{"formula": "La5Sb4S", "sg": "R-3m", "xc": "DFT (r2SCAN)", "crystal density [g/cc]": 6.06, "formation energy ΔEcp relative to the most competing phases [meV/atom]": 22, "cohesive energy per atom [eV/atom]": 4.97, "N(EF) [per eV per atom]": 0.27}
{"formula": "Gd2Ru2O7", "sg": "Fd-3m", "xc": "DFT (r2SCAN)", "crystal density [g/cc]": 7.79, "formation energy ΔEcp relative to the most competing phases [meV/atom]": -14, "cohesive energy per atom [eV/atom]": 6.08}
{"formula": "CoIr5", "sg": "Cmmm", "xc": "DFT (r2SCAN)", "crystal density [g/cc]": 20.51, "formation energy ΔEcp relative to the most competing phases [meV/atom]": 15, "cohesive energy per atom [eV/atom]": 6.71, "N(EF) [per eV per atom]": 0.80}
{"formula": "InZr2Te4", "sg": "P2/m", "xc": "DFT (r2SCAN)", "crystal density [g/cc]": 5.62, "formation energy ΔEcp relative to the most competing phases [meV/atom]": 34, "cohesive energy per atom [eV/atom]": 4.14, "N(EF) [per eV per atom]": 0.40}
{"formula": "Ti8AlC4", "sg": "I4/m", "xc": "DFT (r2SCAN)", "crystal density [g/cc]": 4.36, "formation energy ΔEcp relative to the most competing phases [meV/atom]": 34, "cohesive energy per atom [eV/atom]": 6.25, "N(EF) [per eV per atom]": 0.59}
{"formula": "scheelite-type SrWO4", "experiment": "density = 6.372 g/cm³ (tetragonal, X-ray)", "xc": "r2SCAN+U", "crystal density [g/cc]": 6.33, "formation energy ΔEcp relative to the most competing phases [meV/atom]": -115}
{"formula": "Ti2NiSi2", "sg": "C2/m", "xc": "DFT (r2SCAN)", "crystal density [g/cc]": 5.06, "formation energy ΔEcp relative to the most competing phases [meV/atom]": 32, "cohesive energy per atom [eV/atom]": 5.48, "N(EF) [per eV per atom]": 0.67}
{"formula": "Ni3In2S2 shandite", "xc": "DFT (r2SCAN)", "crystal density [g/cc]": 6.94, "formation energy ΔEcp relative to the most competing phases [meV/atom]": -66, "cohesive energy per atom [eV/atom]": 4.01, "N(EF) [per eV per atom]": 0.42}
{"formula": "NaCaP", "sg": "F-43m", "xc": "DFT (r2SCAN)", "crystal density [g/cc]": 2.02, "formation energy ΔEcp relative to the most competing phases [meV/atom]": -46, "cohesive energy per atom [eV/atom]": 3.18}
{"formula": "NiIrO4", "sg": "Cmmm", "xc": "DFT (r2SCAN)", "crystal density [g/cc]": 8.59, "formation energy ΔEcp relative to the most competing phases [meV/atom]": 3, "cohesive energy per atom [eV/atom]": 4.82, "N(EF) [per eV per atom]": 0.26}
{"formula": "Sb2TeI", "sg": "R-3m", "xc": "r2SCAN+rVV10", "crystal density [g/cc]": 5.87, "formation energy ΔEcp relative to the most competing phases [meV/atom]": 17, "cohesive energy per atom [eV/atom]": 2.57, "N(EF) [per eV per atom]": 0.00}
{"formula": "α-Na3PS4", "experiment": "Na3PS4 (cubic, I-43m): density = 2.2 g/cm³ (approximate value)", "xc": "r2SCAN+rVV10", "crystal density [g/cc]": 2.28, "cohesive energy per atom [eV/atom]": 3.47}